Q: What does r²SCAN give for ordered Ge$_{0.625}$Si$_{0.375}$ [Pmm2] (+1.5% uniaxial strain along [100])?
A: The lattice parameter a is 4.004 angstrom, the lattice parameter b is 7.890 angstrom, the unit-cell edge length c is 5.538 angstrom, the density is 4.247 g/cc, the ⟨d$_{NN}$⟩ is 2.408 angstrom and the shortest Ge nearest-neighbour distance is 2.398 angstrom.

Q: What does PBEsol give for the tantalum oxide Ta$_2$O$_5$ [I4/mmm]?
A: The lattice parameter a is 5.250 angstrom, the unit-cell edge length c is 9.580 angstrom, the density is 5.559 g/cc, the ⟨d$_{NN}$⟩ is 1.908 angstrom, the shortest Ta nearest-neighbour distance is 1.887 angstrom and the first-shell Ta bond distance (max.) is 1.924 angstrom.
Experiment gives Ta2O5 (phase not stated) a density of 8.2 g/cm³ (printed as specific gravity).